Compound, Space group, Functional, Remark, Result, experiment
Cs3NaAu4, Pm-3m, r2SCAN-L, -, V/N 44.6 A^3/atom, -
Li2NaZnF6, I4/m, PBEsol, without LO-TO splitting, maximum zone-center phonon frequency (no LO-TO splitting) 627 cm^-1, -
calcium gallate (CaGa2O4), Fd-3m, PBEsol, -, static dielectric constant κ 11.7, "CaGa2O4 (phase not stated): static permittivity 10.6 (ceramic, microwave frequency, sintered at 1275 C)"
Ba2TiFeO6, Fm-3m, r²SCAN, without LO-TO splitting, maximum zone-center phonon frequency (no LO-TO splitting) 673 cm^-1, -